Computed values

Q: What does DFT-r2SCAN give for monocalcium aluminate (space group P21, no. 4)?
A: The stabilisation energy of the self-trapped hole relative to the delocalised hole is 1.066 eV and the single-particle level of the hole polaron measured from the VBM is 2.56 eV.

Q: What does DFT-r2SCAN give for Al2GeTe (space group Pna21, no. 33) (remark: no self-trapped carrier was found)?
A: The stabilisation energy of the self-trapped hole relative to the delocalised hole is 0.00 eV.

Q: What does r2SCAN+rVV10 give for Hg3BeTe4 (space group P-43m, no. 215) (remark: no self-trapped carrier was found)?
A: The stabilisation energy of the self-trapped hole relative to the delocalised hole is 0.00 eV.